Simulation summary

Q: What does PBEsol on HSE06 geometries give for interstitial N in beta-Si3N4 in P63/m (charge +2, spin 1/2, about Cs symmetry, nucleus: N with 1 N at 1.17 Å and 2 Si at 1.94 Å, part of the defect, 1.17 Å from the atom with the most spin)?
A: The ¹⁴N isotropic hyperfine coupling constant is -4.76 MHz, the ¹⁴N anisotropic hyperfine constant b (A∥ = a + 2b) is 8.62 MHz, the quadrupolar coupling constant C$_Q$ for nitrogen-14 is 2.58 MHz and the spin density integrated over the atom's Voronoi cell is 0.133 electrons.

Task: estimate the HSE06 hybrid DFT result for substitutional cobalt on the gallium site in hexagonal GaN (charge -1, spin 3/2, about C3v symmetry, nucleus: N with 4 Ga at 1.93 to 1.96 Å, 4.92 Å from the atom with the most spin, mean of 6 alike).
Answer: ¹⁴N isotropic hyperfine coupling constant 0.55 MHz, ¹⁴N anisotropic hyperfine constant b (A∥ = a + 2b) 0.10 MHz, quadrupolar coupling constant C$_Q$ for nitrogen-14 -0.20 MHz, asymmetry parameter of the electric-field-gradient (EFG) tensor 0.43, spin density integrated over the atom's Voronoi cell 0.004 electrons and atomic s spin population ρ$_s$ (PAW sphere) 0.001 electrons